Simulation summary

crystal & space group & system & theory & remark & result \\
\hline
rhombohedral MoS$_2$ & - & Mo-site Ba (Ba$_{\mathrm{Mo}}$) & DD-RSH-CAM & - & acceptor ionization energy (0/-) 0.29 eV; trap depth E$_c$ − E$_t$ (0/-) 1.04 eV; trap level E$_t$ − E$_v$ (-/2-) 0.92 eV; trap depth E$_c$ − E$_t$ (-/2-) 0.40 eV \\
zincblende Si$_{0.5}$Ge$_{0.5}$ & F$\bar{4}$3m, cubic & vacancy–vacancy complex (V$_{\mathrm{Ge}}$–V$_{\mathrm{Ge}}$), an ordered alloy, net spin 1 μB at charge -1 and 0 μB at charge -2 & DFT-HSE06 & the same atoms are lower as another defect; such values missed their lab check & photoluminescence linewidth at 0 K for recombination of a conduction-band electron with the defect in charge state -1 0.15 eV; emission linewidth at 0 K for hole capture by the -2 charge state 0.06 eV \\
antiferroelectric PbZrO$_3$ & - & P interstitial (P$_{\mathrm{i}}$) & r²SCAN with HSE06 band edges & a lower state may be missing; such peaks were too low in GaN & PL peak position for radiative electron capture by the +4 charge state 1.30 eV \\
transfer of one hydrogen atom from SiH$_4$* to the surface, leaving SiH$_3$*, on CoSi(100) (Co/Si-terminated, 3.4 preadsorbed CH$_2$CHCH$_2$/nm²) & - & 1.17 nm² cell & rev-vdW-DF2 & the layer rearranges into a higher form than its reference, and a lower one may exist & Si-H separation at the saddle point for the dissociating bond 2.44 Å; modulus of the imaginary harmonic frequency of the transition structure on a rigid slab 370 1/cm; net Bader charge of the adsorbate at the transition state -0.20 e; E$_{ZPE}$(TS) − E$_{ZPE}$(IS) -0.06 eV \\
Ni(CH2CHCH2)Cp adsorbed on Ni-terminated δ-Ni2Si(100) (axes b < a < c) precovered with 4.8 I per nm² & - & 1.05 nm² cell & rev-vdW-DF2 & - & shortest interfacial C–Ni bond, adsorbate C to surface Ni 2.11 Å; largest Ni-C bond length inside the adsorbate 2.27 Å; length of the longest C-C bond within the adsorbed species 1.45 Å \\
TiAlN2 & I41/amd & S trapped at a vacancy of Al, S next to 2 N, one Ti atom moved from its own site to a site of Al, including the vacancy's formation, S taken from S2 gas, removed Al referred to the pure element & RPBE on rescaled r²SCAN geometries & not checked against measurements & solution energy without ZPE correction 5.10 eV; solution energy including r2SCAN zero-point energy 5.16 eV \\
Al$_2$O$_3$ on InGaZnO$_4$ (both amorphous) & - & added S atom (bonded to 3 O at 1.51 to 1.61 Å; 2.3 Å into the amorphous InGaZnO4 from the interface) at an O vacancy with added S (charge +6; 2.3 Å into the amorphous InGaZnO4 from the interface) in a stack & PBEsol ΔSCF on HSE06 geometries & atoms' shifts narrowly missed their lab check; one small model of the interface; includes a wider rearrangement of the stack; an unsure alignment; atoms move off their sites; the passivant doesn't stay bonded at the defect & S 2p3/2 core level to amorphous InGaZnO$_4$ VBM energy separation (calibrated to one measured peak) 166.84 eV \\
reaction AlH(N(CH3)2)* → Al(N(CH3)2)* + H* on Al/Cu-terminated θ-CuAl2(101) & - & - & rev-vdW-DF2 & this method missed its lab check & activation energy from the adsorbed reactant 0.63 eV \\
a-InGaZnO$_4$ at a low density of 5.53 g/cm³ & - & mean spectrum of 8 random O atoms, defect-free, quenched sample 8, 1 eV broadening, energy scale calibrated to ZnO's measured peak & r²SCAN with half a core hole & not checked against measurements; a learned potential made the glass & O K-edge XANES peak height (absolute cross section, peak 1 of 2) 0.97 Mb; cross section at the 2nd of 2 maxima in the O K-edge NEXAFS 1.03 Mb \\
HfSiO4 & I41/amd & Fe on Hf's site, net spin 5 μB at charge -1 and 4 μB at charge -2 & DD-r²SCAN & such values missed their lab check & vertical emission energy for radiative capture of an electron by the defect in charge state -1 2.79 eV; vertical absorption energy for exciting an electron from the defect at charge -2 to the conduction band 4.73 eV; vertical luminescence energy for valence-band hole capture, initial defect charge -2 3.85 eV; vertical optical transition energy for hole ionization at q = -1 5.80 eV \\
pristine platinum (111) substrate & - & Cl atom (bonded to 3 Pt of the surface) of the adsorbed product of the step WCl5 → WCl4* + Cl*, coverage 0.94 per nm² & PBEsol ΔSCF on r²SCAN+rVV10 geometries & not checked against measurements; the program warned about the relaxation's electronic state; the product may have lower forms & BE(Cl 2p3/2) + Φ(adsorbate-free surface) − BE(Cl 2p3/2, Cl bonded to H in HCl gas) -2.99 eV \\
amorphous indium gallium zinc oxide with an atomic ratio of In:Ga:Zn = 2:2:1 & - & O atom (neighbours Ga at 1.86 Å (which has 5 O), Ga at 1.90 Å (5 O), Zn at 2.02 Å (5 O)), defect-free, quenched sample 5, 1 eV broadening, energy scale calibrated to ZnO's measured peak & LAK with a full core hole on r²SCAN geometries & such values missed their lab check; a learned potential made the glass & oxygen K-edge XAS onset (0.25 Mb cross-section threshold) 532.26 eV; E$_{centroid}$ (O K-edge XAS, 528–548 eV) 539.04 eV; O K-edge XAS peak position (1st of 4 peaks) 534.7 eV; energy of the 2nd of 4 maxima in the oxygen K-edge X-ray absorption spectrum 537.5 eV; O K-edge XAS peak energy E$_{peak}$ (3rd of 4) 541.7 eV; O K-edge NEXAFS peak position (4th of 4) 546.0 eV \\
a-In-Ga-O (cation ratio In:Ga = 2:1) & - & O atom (bonded to 4 In; 3.12 Å from the defect) at interstitial H (charge +1; as a hydroxyl; nearest metals In at 2.6 Å, In at 2.6 Å, In at 2.8 Å, Ga at 2.8 Å and Ga at 3.0 Å) & LAK on r²SCAN geometries & such values missed their lab check; a learned potential made the glass & nuclear quadrupole coupling constant C_Q of ¹⁷O -1.97 MHz \\
amorphous In-Ga-Zn oxide (In:Ga:Zn = 2:1:3) & - & O atom (bonded to 2 Ga and 1 Zn at 1.84 to 1.98 Å), defect-free, quenched sample 3 & LAK on r²SCAN geometries & such values missed their lab check; a learned potential made the glass & nuclear quadrupole coupling constant C_Q of ¹⁷O 4.56 MHz \\
unsupported 8-cation-layer (101) slab cleaved from ferroelectric o-Hf$_{0.5}$Zr$_{0.5}$O$_2$ (Pca21) & - & polar axis c, Hf and Zr in alternate planes, with 1 × (O replaced by 2 Cl) on each face per 37 Å² cell & r²SCAN+rVV10 & not checked against measurements; it may have no barrier to the lower form; only metastable & normalised mid-film polar displacement δ/δ$_{bulk}$ along the bulk displacement direction 51 %; magnitude of the in-plane cation–anion polar displacement at the film center 0.149 Å; mid-film polar displacement δ$_z$ (cations relative to anions, z toward the positive face) 0.059 Å \\
non-crystalline W$_{36}$Si$_{24}$C$_{40}$ & - & melt-quenched & DFT-PBEsol & some light atoms bonded to each other; a learned potential made the glass & density d 10.6 g cm⁻³ \\